{"compound": "bare Si(100), with buckled dimers (p(2×2)) versus amorphous Si2N2O with 1.7 NH2, 3.4 OH and 3.4 NH per nm²", "system": "initial uptake of methylsilane with no inhibitor, P_prec = 10 Pa", "method": "transition-state theory on r²SCAN+rVV10 (no better than guessing on published processes)", "remark": "this method missed its lab check on sticking probabilities; first steps on ideal surfaces, not a film's selectivity; one patch of a glass that a learned potential made; the slab has a lower form; this approach missed its lab check on selectivity; uptake on bare Si may be too low", "base-10 logarithm of the relative uptake rate on bare silicon versus Si2N2O at 400 °C": 9.4, "base-10 logarithm of the relative uptake rate on bare silicon versus Si2N2O at 500 °C": 8.1}